With HSEsol, we obtain for AgHg2Si2F13 (space group P-1) a formation energy of -2.48 eV/atom.
Calculations on orthorhombic TaPtCu (space group No. 62) with r²SCAN yield a cell volume per atom of 14.9 Å3/atom.
With r2SCAN+rVV10, we obtain for triclinic Ni<sub>3</sub>TiTe<sub>5</sub> (space group No. 2) (remark: the magnetic order is undecided) a highest magnetic moment on any atom of 0.24 μB, a magnetization of 0.02 T, a magnitude of the spin polarization at the Fermi level of 14 % and a min(E<sub>non</sub>-FM) − E<sub>FM</sub> of -1 meV per magnetic atom.
Calculations on monoclinic CaBe(CO<sub>3</sub>)<sub>2</sub> (space group No. 7) with HSE06 yield a theoretical smallest direct gap of 7.31 eV.
Calculations on LiAgGeO2 (space group I-4) with r²SCAN yield a cell volume per atom of 15.1 Å3/atom.
Calculations on FeAuSe2 (space group Ibam) with r2SCAN+rVV10 yield a calculated density of 7.54 g/cm3, an E<sub>coh</sub> of 3.77 eV/atom and a total DOS at the Fermi energy of 0.054 per eV per atom.
With r²SCAN, we obtain for the (20-1) surface of GaTi2SbO8 (space group P2/c) a surface energy σ of 1.33 J m-2.
Calculations on cubic YMnNi<sub>4</sub> (space group No. 216) with r²SCAN yield a magnetization M of 0.94 μB per atom.
Calculations on cubic Tl<sub>4</sub>SiO<sub>4</sub> (space group No. 198) with HSE06 under pressure (with r2SCAN's cells and pressures) yield a HSE06 volume deformation potential of the minimum direct band gap of 0.89 eV.
With r2SCAN+rVV10, we obtain for GeV3OS4 (space group P-1) a formation energy of -1.26 eV/atom.
Calculations on triclinic InTiF<sub>6</sub> (space group No. 2) with r2SCAN+U yield a shear modulus of elasticity of 23 GPa and a Young's modulus of elasticity of 51 GPa.
Calculations on orthorhombic HgW<sub>6</sub>O<sub>18</sub> (space group No. 26) with HSE06 yield a formation energy of -2.01 eV/atom.
With r²SCAN, we obtain for trigonal Cu<sub>5</sub>GaO<sub>4</sub> (space group No. 164) a magnetization M of 0.00 μB per atom.
With PBEsol, we obtain for tetragonal TcMn<sub>4</sub>Os<sub>5</sub> (space group No. 123) a cell volume per atom of 12.9 Å3/atom.
With r2SCAN+rVV10, we obtain for rhombohedral TlSnO<sub>3</sub> (space group No. 148) a formation energy of -1.35 eV/atom.
With r2SCAN+U, we obtain for monoclinic SrFe<sub>2</sub>O<sub>3</sub>(O<sub>2</sub>) (space group No. 13) a magnetization M of 0.00 μB per atom.
Calculations on Co2NiB2 (space group Pnnm) with r²SCAN yield a formation energy of -0.23 eV/atom.
Calculations on Al4SiC2 (space group R-3m) with r²SCAN yield a magnetization M of 0.00 μB per atom.
With PET-MAD, harmonic, on a structure that the potential relaxed and DFT didn't, we obtain for hexagonal In<sub>2</sub>WN<sub>2</sub> (space group No. 194) a MLIP-predicted lowest ω<sub>opt</sub>(Γ) (< 0 if imaginary) of 11 1/cm, a MLIP highest zone-center phonon frequency without the non-analytical correction of 763 1/cm, a minimum phonon frequency over cell-doubling q-points with a machine-learned interatomic potential (negative values denote imaginary frequencies) of 7 1/cm, a MLIP minimum phonon frequency ω<sub>min</sub> (negative if imaginary, otherwise 0) of 0 1/cm, a maximum phonon frequency (machine-learning potential) of 763 1/cm and a MLIP-predicted mean phonon wavenumber of 295 1/cm.
With r2SCAN+U+rVV10, we obtain for monoclinic LiNi<sub>3</sub>O<sub>6</sub> (space group No. 12) a formation energy of -1.03 eV/atom.
With r2SCAN+rVV10, we obtain for orthorhombic TiRu<sub>2</sub>O<sub>7</sub> (space group No. 62) a formation energy of -1.75 eV/atom.
Calculations on NiCr2Se4 (space group C2/m) with r2SCAN+rVV10 yield a formation energy of -0.70 eV/atom.
Calculations on monoclinic FeIn<sub>2</sub>Te<sub>4</sub> (space group No. 8) with r²SCAN yield an energy lowering from the most stable collinear to a spiral spin structure of 6.5 meV per magnetic atom, a turn angle per unit length of the magnetic spiral of 252 ° per nm, a modulation period of the spiral spin structure of 14 Å and a spin-spiral turn angle between the closest neighbors that turn, measured from collinear alignment of 46 °.
Calculations on RuO(PO4) (space group C2/c) with HSE06 yield a theoretical VBM–CBM gap of 1.88 eV.
With r2SCAN+rVV10, we obtain for orthorhombic MnSc<sub>2</sub>HfSe<sub>6</sub> (space group No. 43) a formation energy of -1.59 eV/atom.
With r²SCAN, we obtain for trigonal ZnAt<sub>2</sub> (space group No. 164) a magnetization M of 0.00 μB per atom.
With r2SCAN+U, we obtain for CoGa2O5 (space group R-3m) a magnetization M of 0.00 μB per atom.
Calculations on the tetragonal LaMnAsTe (001) surface (space group No. 119) with r2SCAN+rVV10 yield a surface energy σ of 0.43 J m-2.
Calculations on hexagonal Mg<sub>3</sub>NiSb (space group No. 176) with r2SCAN+rVV10 yield a formation energy of -0.19 eV/atom.
With r2SCAN+rVV10, we obtain for rhombohedral MgSn<sub>2</sub>P<sub>2</sub> (space group No. 166) a formation energy of -0.27 eV/atom.
With r2SCAN+U, we obtain for Fe2MoO6 (space group P21/c) an energy lowering from the most stable collinear to a spiral spin structure of 5.3 meV per magnetic atom, a turn angle per unit length of the magnetic spiral of 235 ° per nm, a modulation period of the spiral spin structure of 15 Å and a spin-spiral turn angle between the closest neighbors that turn, measured from collinear alignment of 48 °.
Calculations on monoclinic BiAuO<sub>2</sub> (space group No. 12) with r²SCAN yield a theoretical VBM–CBM gap of 0.30 eV.